{"compound": "a-In–Ga–Zn–O with cation ratio In:Ga:Zn = 4:2:3", "system": "Zn atom (bonded to 4 O; to 5 O without the defect; 2.40 Å from the defect) at an O vacancy holding two H (charge 0; as two H on metals; the missing O was bonded to 1 In, 1 Ga and 2 Zn; nearest metals Ga at 1.6 Å, Zn at 1.9 Å, In at 2.5 Å, Zn at 2.7 Å and Zn at 3.4 Å)", "method": "DFT (r2SCAN)", "remark": "not checked against measurements; a learned potential made the glass; with the core hole its sign may differ", "initial-state Zn 1s core-level binding energy shift relative to the Zn average in the defect-free film [eV]": -0.30, "defect-induced initial-state shift in the Zn 1s binding energy of the same atom [eV]": -0.17}